According to r²SCAN+rVV10, Sb/Ir(100) (single adatom) has a closest Ir separation at the diffusion saddle point (lowest-barrier hop) of 2.54 Å, a vertical distance above the clean surface's outermost atom at the saddle of the minimum-barrier hop of 2.14 Å, a Bader charge at the saddle point of the lowest-barrier hop of 0.58 e and an unsigned Hirshfeld spin moment of the adatom in the transition state for the easiest hop of 0.00 Bohr magnetons.